Computed values

With LDA, we obtain for a neutral Sb monovacancy (V<sub>Sb</sub>) in Ga<sub>3</sub>PAsSb [P3m1, #156] (24-atom supercell, referenced to the pure elements) (remark: doubtful: it includes the strain energy of another functional's geometry) a formation energy of 2.31 eV.

With SevenNet-l3i5 (machine-learned potential), we obtain for a neutral S monovacancy (V<sub>S</sub>) in MnS [R-3m, #166] (28-atom supercell, Mn-rich conditions) (remark: doubtful) a formation energy of 1.36 eV.